Computed values

| Formula | Space group | Case | Functional | Remark | Result |
|---|---|---|---|---|---|
| orthorhombic AlPtLa(001) | Pnma, No. 62 | film 11.7 angstroms in thickness | MS-PBEl | doubtful: it includes the strain energy of another functional's geometry | surface formation energy 1.25 J/m2 |
| hexagonal Mo3ZrHf2N6(10-10) | P-62m, No. 189 | film 8.8 angstroms in thickness | vdW-DF-C09 | - | WF 3.82 eV |
| Pb4SnSe4Te | R-3m | (11-20) surface, 8.7 Å film | AM05 | - | ionisation energy 4.43 eV |
| monoclinic Zn3HgCdTe5 | Cm, No. 8 | neutral Hg interstitial, 30-atom supercell | DFT (LDA) | - | calculated highest occupied to lowest unoccupied eigenvalue gap 0.131 eV |
| monoclinic ordered Ge1.5Si1.5N4 | Cc, No. 9 | neutral vacancy on the N sublattice (site 6 of 8), 28-atom supercell | MGGAC | - | net spin magnetic moment per cell 0.998 μ_B; maximum local spin moment 0.194 μ_B |
| tetragonal Al4Co2Ru3Nb(110) | P4mm, No. 99 | film 6.4 angstroms in thickness | HISS | doubtful | density of states within about 0.2 eV of the Fermi energy 0.321 states/eV per atom |
| tetragonal Ru2CaP2 | I4/mmm, No. 139 | neutral vacancy on the Ru sublattice, 25-atom cell, μ_i = μ_i(pure element) | PET-OMAD-S (machine-learned potential) | - | E_f 1.94 eV |
| tetragonal Al5Co4Nb(110) | P4/mmm, No. 123 | film 4.0 angstroms in thickness | MS1 | doubtful: it includes the strain energy of another functional's geometry | surface formation energy 2.43 J/m2 |
| tetragonal RhK4O5 | I4, No. 79 | Fe substitutional on Rh, 1-in-4 replacement | DFT-r2SCAN | - | maximum local spin moment 2.212 μ_B |
| MgSnO3 | R3c | (11-20) surface, 7.9 Å film | DFT-HSE06 | - | surface formation energy 1.66 J/m2 |
| hexagonal ordered Hf0.5Ti0.5N | P63/mmc, No. 194 | neutral Ti antisite on the Hf site, 32-atom supercell | DFT-r2SCAN | - | mean outward displacement of first-shell atoms from the defect site -0.044 angstrom; max. displacement of host atoms 0.044 angstrom |
| Ag2HgGeS2Te2 | Fmm2 | - | DFT-r2SCAN | - | formation enthalpy -0.19 eV per atom |
| rhombohedral Bi2AuSb(11-20) | R-3m, No. 166 | film 10.7 angstroms in thickness | DFT (LDA) | doubtful | density of states within about 0.2 eV of the Fermi energy 0.437 states/eV per atom |
| FePd7 | Fm-3m | - | PBEsol+DMFT | - | largest local d moment surviving at long times in the paramagnet 3.174 μ_B; highest instantaneous on-site magnetic moment of the d electrons 3.262 μ_B |
| monoclinic barium carbonate | - | neutral Cu interstitial, 40-atom supercell | DFT-r2SCAN | - | net spin magnetic moment per cell 1 μ_B; maximum local spin moment 0.314 μ_B |
| trigonal MnTlAsI6(11-20) | P312, No. 149 | film 7.3 angstroms in thickness | PBEsol+SOC | - | surface formation energy 0.06 J/m2 |
| cubic W3Fe(110) | Fm-3m, No. 225 | film 6.5 angstroms in thickness | DFT-PBEsol | - | surface formation energy 3.24 J/m2 |
| trigonal Ni2Cu2Ca3As4 | P-3m1, No. 164 | neutral vacancy on the Cu sublattice, 33-atom cell, μ_i = μ_i(pure element) | PET-OMat-S (machine-learned potential) | - | E_f 0.33 eV |
| monoclinic ordered Mn2Ga0.5Al2.5(010) | C2/m, No. 12 | film 7.9 angstroms in thickness | DFT-HSE06 | - | calculated electronic band gap 0.00 eV |
| rhombohedral SnGeSeTe | R3m, No. 160 | - | HISS | - | calculated electronic band gap 0.49 eV |
| tetragonal AuAsO4(100) | I-4, No. 82 | film 15.1 angstroms in thickness | r2SCAN+D3(BJ) | - | ionisation energy 8.23 eV |
| RbVO3 | Pbcm | (010) surface, 5.7 Å film | DFT-PBEsol | - | ionisation energy 6.19 eV |
| tetragonal Ag8Sb(100) | I4/mmm, No. 139 | film 8.7 angstroms in thickness | DFT-r2SCAN | - | density of states within about 0.2 eV of the Fermi energy 0.266 states/eV per atom |
| tetragonal Pt3Mo(100) | I4/mmm, No. 139 | film 3.9 angstroms in thickness | DFT-HSE06 | - | calculated electronic band gap 0.00 eV |
| orthorhombic Al8Cu3Ag2 | Cmmm, No. 65 | - | DFT-PBEsol | - | calculated electronic band gap 0.00 eV |
| L12 Pd3Fe | - | Rh substitutional on Fe, 1-in-8 replacement | DFT-r2SCAN | - | density of states within about 0.4 eV of the Fermi energy 0.779 states/eV per atom; spin polarization near the Fermi level -47.73 %; maximum local spin moment 3.588 μ_B |
| tetragonal Co4Cr(001) | I4/m, No. 87 | film 5.2 angstroms in thickness | DFT-PBEsol | doubtful | density of states within about 0.2 eV of the Fermi energy 1.728 states/eV per atom; spin polarization near the Fermi level -59.08 %; maximum local spin moment 2.695 μ_B |
| tetragonal InZnPd2 | P4/mmm, No. 123 | Mg substitutional on In, 1-in-8 replacement | SevenNet-l3i5 (machine-learned potential) | - | ΔE_sub -0.82 eV |
| RhHfAs | - | slab cut parallel to the (10-10) plane, about 11 Å thick, orientation given in the ordered crystal's axes, with zirconium in place of the outermost hafnium | DFT-HSE06 | - | calculated electronic band gap 0.00 eV |
| cubic NiSrBaSbO6 | F-43m, No. 216 | - | DFT-r2SCAN | - | bulk modulus K 160 GPa |
| Ni3Ti-type Pt3Ti | - | - | r2SCAN-L | - | density of states within about 0.4 eV of the Fermi energy 0.578 states/eV per atom |
| RhPd4Ni4 | I4/mmm | - | DFT-r2SCAN | - | lattice parameter a 8.007 angstrom; unit-cell edge length c 3.672 angstrom; density 10.77 g cm⁻³; average nearest-neighbor distance ⟨d_NN⟩ 2.599 angstrom; shortest interatomic distance 2.598 angstrom |